## single Na atom on suspended 1H-MoS2 monolayer with a nearest opposite-face pair of S vacancies at 2% biaxial tension, at its adsorption site
r2SCAN+rVV10 results
minimum Na–S distance: 3.12 angstrom